Relaxed structures from a DFT study of interstitial Ga at the Frank partial of interstitial type in Si (Fd-3m)

They can include metastable forms and reference structures, such as a clean host or a free molecule. Learned potentials proposed many of the starting structures, and made any amorphous part.

The defect in the dipole's cell (GaSi624, net moment 1 μB), relaxed in r2SCAN:
625
Lattice="20.0514 -20.3168 -0.0005 20.2121 20.3168 -0.0013 0 0 15.3992" pbc="T T T"
Si 25.356 -12.409 0.021
Si 18.642 -9.768 0.017
Si 14.149 -9.113 0.001
Si 20.887 -9.035 0.039
Si 14.151 -6.735 0.041
Si 27.974 3.561 0.006
Si 25.565 6.827 0.025
Si 18.804 9.021 0.037
Si 21.05 9.777 0.014
Si 14.338 12.388 0.023
Si 25.37 -10.07 0.06
Si 27.657 -9.551 0.106
Si 27.652 -7.174 0.122
Si 20.903 -6.691 0.08
Si 29.925 -6.621 0.136
Si 23.176 -6.032 0.102
Si 16.384 -5.881 0.067
Si 23.199 -3.673 0.14
Si 16.393 -3.507 0.118
Si 11.803 -2.804 0.12
Si 18.671 -2.734 0.129
Si 21.05 2.752 0.122
Si 23.326 3.544 0.105
Si 16.462 3.601 0.138
Si 23.339 5.927 0.058
Si 16.504 5.976 0.099
Si 9.782 6.548 0.133
Si 18.783 6.669 0.076
Si 12.049 7.123 0.12
Si 12.046 9.5 0.104
Si 14.327 10.045 0.06
Si 29.938 -4.242 0.182
Si 25.47 -3.009 0.17
Si 18.721 -0.364 0.192
Si 20.997 0.379 0.192
Si 14.174 2.889 0.167
Si 9.76 4.154 0.177
Si 25.418 -0.624 0.302
Si 14.18 0.471 0.28
Si 11.917 -0.293 0.426
Si 27.719 -0.494 0.564
Ga 28.862 1.535 0.684
Si 8.29 -1.331 1.47
Si 31.212 1.402 1.536
Si 6.002 -1.13 1.594
Si 33.558 1.161 1.579
Si 35.804 -1.929 1.742
Si 33.683 -1.104 1.682
Si 5.942 1.129 1.651
Si 3.83 1.955 1.737
Si 37.786 1.981 1.734
Si 22.071 18.356 1.73
Si 19.723 -19.145 1.75
Si 17.555 -15.994 1.834
Si 6.381 -4.751 1.839
Si 8.502 -3.623 1.839
Si 31.22 3.751 1.843
Si 33.341 4.842 1.839
Si 22.121 16.016 1.834
Si 19.922 19.162 1.75
Si 24.115 -16.065 1.869
Si 19.75 -15.208 1.854
Si 26.442 -13.263 1.945
Si 13.105 -13.152 1.866
Si 19.75 -12.878 1.897
Si 15.284 -12.203 1.889
Si 21.984 -12.158 1.92
Si 15.286 -9.849 1.926
Si 10.819 -9.537 1.891
Si 17.512 -9.008 1.948
Si 10.859 -7.165 1.889
Si 33.326 -4.751 1.904
Si 35.612 -4.237 1.872
Si 6.361 4.731 1.899
Si 28.855 7.281 1.885
Si 22.2 9.04 1.942
Si 28.889 9.647 1.895
Si 24.423 9.912 1.919
Si 17.705 12.154 1.919
Si 24.429 12.267 1.883
Si 19.937 12.888 1.896
Si 13.254 13.239 1.95
Si 26.613 13.243 1.863
Si 19.928 15.22 1.854
Si 28.744 -10.463 2.035
Si 22.004 -9.826 1.962
Si 24.28 -9.214 1.989
Si 31.01 -7.541 2.05
Si 24.296 -6.857 2.027
Si 17.525 -6.648 1.99
Si 12.985 -6.014 1.971
Si 19.786 -5.884 2.01
Si 12.972 -3.582 2.036
Si 24.505 2.76 2.014
Si 19.897 3.53 2.044
Si 26.732 3.737 2.024
Si 19.927 5.895 2.003
Si 26.71 6.145 1.982
Si 13.117 6.194 2.049
Si 22.188 6.677 1.981
Si 15.396 6.819 2.021
Si 8.697 7.478 2.044
Si 15.416 9.182 1.986
Si 17.689 9.818 1.96
Si 10.964 10.407 2.035
Si 26.578 -6.259 2.057
Si 26.605 -3.864 2.095
Si 19.817 -3.519 2.052
Si 22.105 -2.799 2.069
Si 15.235 -2.731 2.05
Si 22.133 -0.413 2.126
Si 17.579 0.422 2.124
Si 17.608 2.798 2.066
Si 10.796 3.15 2.136
Si 13.078 3.79 2.083
Si 28.923 -3.388 2.221
Si 15.312 -0.339 2.178
Si 24.401 0.346 2.184
Si 10.877 0.716 2.427
Si 28.828 -1.054 2.591
Si 8.82 -0.064 3.333
Si 30.825 0.018 3.368
Si 5.022 -1.917 3.541
Si 34.586 1.949 3.521
Si 32.519 -1.61 3.616
Si 2.865 -1.153 3.645
Si 36.752 1.176 3.634
Si 7.144 1.597 3.571
Si 20.739 -18.344 3.679
Si 36.816 -1.138 3.664
Si 2.827 1.158 3.662
Si 18.905 18.36 3.677
Si 20.825 -16.004 3.774
Si 23.043 -15.271 3.797
Si 16.47 -15.223 3.768
Si 23.075 -12.96 3.842
Si 16.435 -12.9 3.809
Si 18.647 -12.099 3.827
Si 11.961 -10.207 3.815
Si 7.572 -7.669 3.799
Si 9.709 -6.516 3.804
Si 5.175 -4.204 3.755
Si 9.726 -4.131 3.789
Si 32.247 -3.905 3.831
Si 7.446 3.878 3.82
Si 29.971 4.204 3.78
Si 34.514 4.243 3.754
Si 29.997 6.594 3.794
Si 32.133 7.748 3.792
Si 27.741 10.29 3.821
Si 21.05 12.117 3.824
Si 23.259 12.934 3.805
Si 16.613 12.958 3.841
Si 16.635 15.274 3.797
Si 23.219 15.254 3.764
Si 18.849 16.017 3.773
Si 25.356 -12.411 3.872
Si 25.371 -10.072 3.912
Si 18.652 -9.759 3.869
Si 14.123 -9.149 3.853
Si 20.9 -9.017 3.89
Si 14.138 -6.76 3.893
Si 20.923 -6.667 3.931
Si 16.374 -5.894 3.918
Si 27.934 2.812 3.89
Si 23.344 3.532 3.946
Si 23.343 5.921 3.907
Si 16.505 5.975 3.949
Si 18.783 6.669 3.925
Si 25.559 6.848 3.901
Si 18.803 9.02 3.887
Si 25.577 9.23 3.858
Si 21.05 9.776 3.864
Si 14.328 10.043 3.911
Si 14.339 12.386 3.876
Si 27.657 -9.554 3.959
Si 27.658 -7.179 3.98
Si 29.94 -6.665 4.02
Si 23.202 -5.988 3.953
Si 23.244 -3.611 3.992
Si 16.387 -3.515 3.969
Si 25.53 -2.915 4.02
Si 11.802 -2.803 3.971
Si 18.665 -2.739 3.98
Si 18.718 -0.367 4.042
Si 20.993 0.376 4.042
Si 21.059 2.75 3.968
Si 14.175 2.888 4.017
Si 16.462 3.6 3.988
Si 9.76 4.154 4.027
Si 9.782 6.547 3.984
Si 12.049 7.122 3.972
Si 12.047 9.499 3.959
Si 29.963 -4.305 4.099
Si 25.522 -0.491 4.131
Si 14.18 0.471 4.13
Si 11.917 -0.293 4.277
Si 27.793 0.234 4.283
Si 8.289 -1.329 5.321
Si 31.355 1.339 5.334
Si 6 -1.129 5.444
Si 33.647 1.15 5.446
Si 33.728 -1.113 5.527
Si 5.941 1.131 5.5
Si 19.713 -19.144 5.594
Si 35.835 -1.948 5.597
Si 3.828 1.954 5.587
Si 37.773 1.982 5.572
Si 22.067 18.36 5.578
Si 19.917 19.163 5.599
Si 24.115 -16.066 5.719
Si 17.559 -15.993 5.686
Si 19.754 -15.205 5.704
Si 13.083 -13.197 5.713
Si 19.755 -12.875 5.747
Si 15.266 -12.225 5.736
Si 10.813 -9.554 5.738
Si 10.858 -7.177 5.736
Si 6.379 -4.747 5.691
Si 35.623 -4.251 5.725
Si 8.5 -3.621 5.69
Si 31.186 3.651 5.677
Si 6.361 4.73 5.749
Si 33.304 4.79 5.684
Si 28.845 7.235 5.728
Si 28.891 9.615 5.736
Si 24.425 12.272 5.738
Si 19.936 12.888 5.744
Si 26.608 13.247 5.716
Si 19.928 15.22 5.702
Si 22.118 16.021 5.68
Si 26.443 -13.264 5.796
Si 21.99 -12.151 5.77
Si 15.276 -9.867 5.774
Si 22.012 -9.817 5.812
Si 24.288 -9.197 5.837
Si 17.505 -9.016 5.796
Si 17.522 -6.655 5.838
Si 12.981 -6.021 5.82
Si 33.334 -4.748 5.757
Si 26.754 3.592 5.831
Si 26.734 6.05 5.795
Si 22.188 6.672 5.83
Si 22.199 9.037 5.791
Si 15.416 9.181 5.837
Si 17.688 9.817 5.809
Si 24.417 9.919 5.777
Si 17.705 12.154 5.768
Si 13.257 13.241 5.804
Si 28.746 -10.465 5.887
Si 31.018 -7.558 5.924
Si 24.31 -6.834 5.874
Si 26.592 -6.225 5.901
Si 19.785 -5.885 5.858
Si 26.625 -3.817 5.938
Si 12.97 -3.587 5.885
Si 19.818 -3.521 5.9
Si 22.106 -2.795 5.919
Si 15.232 -2.734 5.901
Si 24.489 2.742 5.882
Si 17.61 2.796 5.914
Si 19.901 3.528 5.891
Si 13.079 3.788 5.933
Si 19.926 5.893 5.853
Si 13.118 6.19 5.898
Si 15.396 6.818 5.871
Si 8.697 7.477 5.895
Si 10.968 10.394 5.899
Si 28.907 -3.198 6.002
Si 22.133 -0.416 5.973
Si 15.31 -0.341 6.027
Si 24.4 0.344 6.024
Si 17.578 0.421 5.974
Si 10.797 3.149 5.986
Si 28.818 -0.752 6.295
Si 10.877 0.716 6.277
Si 8.819 -0.062 7.183
Si 30.851 0.073 7.205
Si 5.018 -1.911 7.391
Si 32.526 -1.589 7.445
Si 7.141 1.597 7.421
Si 34.628 1.941 7.396
Si 20.732 -18.342 7.525
Si 2.86 -1.152 7.496
Si 36.827 -1.141 7.521
Si 2.821 1.158 7.51
Si 36.784 1.173 7.497
Si 18.914 18.357 7.533
Si 20.829 -16.002 7.623
Si 23.047 -15.268 7.646
Si 16.463 -15.225 7.614
Si 9.707 -6.524 7.649
Si 5.171 -4.197 7.603
Si 9.725 -4.136 7.637
Si 29.968 4.176 7.625
Si 34.506 4.234 7.599
Si 29.992 6.572 7.641
Si 32.125 7.734 7.639
Si 27.783 12.634 7.64
Si 23.213 15.264 7.612
Si 18.854 16.014 7.625
Si 23.08 -12.956 7.69
Si 16.432 -12.903 7.655
Si 25.36 -12.403 7.72
Si 18.645 -12.099 7.674
Si 11.959 -10.218 7.662
Si 18.652 -9.759 7.717
Si 14.12 -9.156 7.7
Si 20.901 -9.014 7.739
Si 14.138 -6.764 7.74
Si 32.247 -3.881 7.674
Si 7.446 3.876 7.67
Si 25.576 6.791 7.721
Si 18.802 9.02 7.736
Si 25.585 9.192 7.69
Si 21.047 9.775 7.712
Si 27.741 10.27 7.659
Si 21.047 12.118 7.672
Si 14.343 12.387 7.727
Si 23.251 12.947 7.651
Si 16.617 12.954 7.694
Si 16.643 15.269 7.651
Si 25.376 -10.062 7.76
Si 27.662 -9.539 7.805
Si 27.659 -7.158 7.823
Si 20.926 -6.663 7.779
Si 29.926 -6.587 7.842
Si 23.206 -5.98 7.801
Si 16.373 -5.896 7.766
Si 23.248 -3.603 7.841
Si 16.387 -3.517 7.818
Si 11.801 -2.806 7.819
Si 18.666 -2.74 7.829
Si 21.052 2.748 7.821
Si 27.903 2.824 7.792
Si 23.333 3.529 7.804
Si 16.464 3.599 7.838
Si 23.342 5.913 7.756
Si 16.504 5.974 7.799
Si 9.783 6.544 7.834
Si 18.782 6.668 7.775
Si 12.052 7.112 7.824
Si 12.052 9.484 7.812
Si 14.329 10.043 7.762
Si 29.939 -4.187 7.894
Si 25.535 -2.898 7.87
Si 18.719 -0.368 7.891
Si 20.995 0.375 7.891
Si 14.176 2.887 7.867
Si 9.76 4.152 7.877
Si 25.524 -0.473 7.98
Si 14.18 0.469 7.98
Si 11.916 -0.295 8.127
Si 27.783 0.291 8.137
Si 8.287 -1.328 9.168
Si 31.365 1.359 9.186
Si 5.999 -1.129 9.294
Si 33.653 1.151 9.304
Si 35.824 -1.945 9.446
Si 33.714 -1.112 9.38
Si 5.937 1.131 9.351
Si 3.823 1.955 9.437
Si 37.789 1.982 9.434
Si 22.07 18.359 9.434
Si 19.724 -19.144 9.451
Si 17.56 -15.993 9.531
Si 6.378 -4.746 9.534
Si 8.499 -3.62 9.536
Si 31.19 3.663 9.53
Si 33.308 4.795 9.532
Si 22.121 16.019 9.535
Si 19.921 19.162 9.455
Si 24.116 -16.066 9.568
Si 19.755 -15.204 9.551
Si 26.443 -13.263 9.644
Si 13.085 -13.194 9.559
Si 19.757 -12.873 9.594
Si 15.268 -12.223 9.583
Si 21.991 -12.15 9.617
Si 15.277 -9.866 9.621
Si 10.812 -9.556 9.584
Si 17.506 -9.016 9.644
Si 10.857 -7.178 9.582
Si 33.33 -4.739 9.601
Si 35.621 -4.249 9.571
Si 6.361 4.731 9.598
Si 28.845 7.233 9.575
Si 22.198 9.038 9.638
Si 28.89 9.613 9.58
Si 24.415 9.922 9.598
Si 17.707 12.152 9.622
Si 24.423 12.275 9.571
Si 19.937 12.887 9.596
Si 13.254 13.248 9.649
Si 26.608 13.249 9.555
Si 19.93 15.219 9.554
Si 28.745 -10.462 9.732
Si 22.013 -9.815 9.66
Si 24.289 -9.194 9.685
Si 31.011 -7.538 9.737
Si 24.311 -6.831 9.722
Si 17.523 -6.655 9.687
Si 26.592 -6.219 9.749
Si 12.981 -6.022 9.667
Si 19.786 -5.884 9.707
Si 12.97 -3.587 9.733
Si 19.818 -3.521 9.749
Si 15.232 -2.735 9.749
Si 24.483 2.746 9.742
Si 19.9 3.528 9.745
Si 26.742 3.612 9.713
Si 19.926 5.893 9.702
Si 26.727 6.063 9.656
Si 22.187 6.672 9.676
Si 15.396 6.817 9.722
Si 8.697 7.479 9.742
Si 15.417 9.18 9.688
Si 17.689 9.816 9.661
Si 10.965 10.407 9.729
Si 26.627 -3.81 9.785
Si 28.906 -3.172 9.85
Si 22.107 -2.794 9.769
Si 22.132 -0.416 9.825
Si 17.58 0.42 9.825
Si 17.609 2.796 9.766
Si 10.797 3.148 9.836
Si 13.079 3.787 9.784
Si 13.118 6.188 9.751
Si 15.312 -0.341 9.877
Si 24.398 0.346 9.878
Si 10.876 0.715 10.126
Si 28.804 -0.72 10.157
Si 8.819 -0.063 11.031
Si 30.844 0.099 11.058
Si 5.022 -1.917 11.242
Si 32.503 -1.583 11.297
Si 2.865 -1.153 11.348
Si 7.142 1.597 11.269
Si 34.627 1.948 11.251
Si 20.735 -18.344 11.383
Si 36.818 -1.141 11.371
Si 2.824 1.158 11.364
Si 36.78 1.173 11.35
Si 34.517 4.244 11.445
Si 18.906 18.358 11.385
Si 20.826 -16.003 11.473
Si 23.044 -15.27 11.495
Si 16.472 -15.221 11.46
Si 23.076 -12.958 11.539
Si 16.438 -12.899 11.501
Si 18.649 -12.098 11.521
Si 11.961 -10.209 11.51
Si 14.123 -9.151 11.548
Si 7.571 -7.667 11.484
Si 9.708 -6.515 11.493
Si 5.175 -4.204 11.454
Si 9.726 -4.13 11.483
Si 32.244 -3.882 11.521
Si 7.446 3.877 11.52
Si 29.976 4.195 11.477
Si 29.998 6.59 11.491
Si 25.549 6.863 11.542
Si 32.133 7.745 11.485
Si 25.571 9.24 11.522
Si 27.739 10.292 11.495
Si 21.051 12.117 11.523
Si 23.26 12.934 11.501
Si 16.614 12.957 11.543
Si 16.638 15.272 11.5
Si 23.219 15.254 11.463
Si 18.852 16.014 11.475
Si 25.357 -12.408 11.569
Si 25.372 -10.069 11.607
Si 18.653 -9.758 11.564
Si 20.901 -9.016 11.587
Si 14.138 -6.761 11.589
Si 20.924 -6.666 11.628
Si 23.203 -5.985 11.65
Si 16.374 -5.895 11.615
Si 23.339 5.924 11.606
Si 16.505 5.975 11.649
Si 18.783 6.669 11.625
Si 18.804 9.02 11.587
Si 21.05 9.776 11.562
Si 14.327 10.045 11.609
Si 14.338 12.389 11.573
Si 27.658 -9.548 11.652
Si 27.654 -7.17 11.667
Si 29.927 -6.623 11.667
Si 29.946 -4.247 11.701
Si 23.245 -3.609 11.691
Si 16.387 -3.516 11.666
Si 25.532 -2.911 11.721
Si 11.802 -2.803 11.667
Si 18.665 -2.739 11.677
Si 18.721 -0.367 11.743
Si 21 0.375 11.745
Si 21.055 2.75 11.676
Si 27.91 2.838 11.656
Si 14.175 2.887 11.717
Si 23.336 3.535 11.663
Si 16.462 3.6 11.688
Si 9.76 4.153 11.726
Si 9.782 6.547 11.682
Si 12.048 7.123 11.67
Si 12.046 9.501 11.654
Si 25.515 -0.485 11.831
Si 14.18 0.47 11.829
Si 11.917 -0.293 11.975
Si 27.762 0.277 12.021
Si 8.29 -1.33 13.019
Si 6.003 -1.13 13.144
Si 31.346 1.387 13.05
Si 33.696 -1.102 13.228
Si 5.942 1.129 13.201
Si 33.637 1.163 13.153
Si 19.716 -19.145 13.305
Si 35.81 -1.939 13.297
Si 3.83 1.955 13.288
Si 37.778 1.981 13.291
Si 22.07 18.356 13.282
Si 19.92 19.162 13.303
Si 24.115 -16.065 13.418
Si 17.557 -15.993 13.382
Si 19.752 -15.207 13.401
Si 13.1 -13.173 13.404
Si 19.751 -12.877 13.445
Si 15.28 -12.214 13.428
Si 10.817 -9.535 13.43
Si 10.857 -7.163 13.429
Si 6.381 -4.751 13.388
Si 33.326 -4.745 13.447
Si 35.616 -4.244 13.421
Si 8.502 -3.623 13.387
Si 31.204 3.712 13.387
Si 6.36 4.732 13.448
Si 33.327 4.815 13.376
Si 28.852 7.283 13.413
Si 28.886 9.649 13.419
Si 24.429 12.268 13.43
Si 19.938 12.888 13.445
Si 26.613 13.243 13.409
Si 19.929 15.219 13.404
Si 22.121 16.016 13.383
Si 26.442 -13.263 13.494
Si 21.986 -12.157 13.467
Si 15.282 -9.857 13.469
Si 22.005 -9.824 13.509
Si 24.281 -9.21 13.534
Si 17.509 -9.013 13.492
Si 17.524 -6.651 13.535
Si 12.984 -6.013 13.516
Si 26.703 3.762 13.467
Si 26.701 6.162 13.458
Si 22.186 6.678 13.528
Si 22.2 9.041 13.489
Si 15.416 9.182 13.536
Si 17.689 9.818 13.51
Si 24.423 9.913 13.462
Si 17.705 12.155 13.471
Si 13.252 13.244 13.497
Si 28.743 -10.462 13.582
Si 31.007 -7.533 13.59
Si 24.298 -6.852 13.57
Si 26.579 -6.249 13.596
Si 19.785 -5.886 13.556
Si 26.613 -3.852 13.63
Si 12.971 -3.582 13.582
Si 19.816 -3.52 13.598
Si 28.917 -3.298 13.646
Si 22.104 -2.8 13.619
Si 15.235 -2.732 13.599
Si 17.607 2.797 13.615
Si 24.497 2.758 13.602
Si 19.896 3.531 13.594
Si 13.078 3.79 13.632
Si 19.926 5.895 13.553
Si 13.117 6.194 13.598
Si 15.396 6.819 13.57
Si 8.697 7.479 13.592
Si 10.962 10.412 13.582
Si 22.141 -0.416 13.68
Si 15.312 -0.339 13.727
Si 24.416 0.34 13.737
Si 17.58 0.422 13.674
Si 10.796 3.15 13.685
Si 28.809 -0.916 13.951
Si 10.877 0.716 13.976
Si 30.805 0.007 14.823
Si 8.82 -0.064 14.882
Si 5.023 -1.917 15.091
Si 7.144 1.597 15.12
Si 34.601 1.952 15.104
Si 20.739 -18.343 15.23
Si 32.508 -1.61 15.152
Si 2.866 -1.154 15.196
Si 36.815 -1.138 15.218
Si 2.827 1.157 15.212
Si 36.761 1.175 15.208
Si 18.905 18.359 15.232
Si 20.826 -16.003 15.323
Si 23.044 -15.27 15.346
Si 16.467 -15.224 15.312
Si 7.574 -7.676 15.341
Si 9.71 -6.52 15.349
Si 5.176 -4.205 15.304
Si 9.727 -4.133 15.336
Si 34.51 4.247 15.3
Si 30.112 4.501 15.327
Si 30.083 6.805 15.338
Si 32.205 7.853 15.335
Si 23.219 15.254 15.313
Si 18.849 16.015 15.324
Si 23.075 -12.959 15.39
Si 16.43 -12.902 15.355
Si 18.641 -12.106 15.374
Si 11.992 -10.134 15.36
Si 32.239 -3.904 15.374
Si 7.446 3.877 15.37
Si 25.581 9.215 15.392
Si 27.745 10.279 15.359
Si 21.05 12.118 15.373
Si 23.26 12.935 15.353
Si 16.613 12.96 15.393
Si 16.634 15.277 15.35
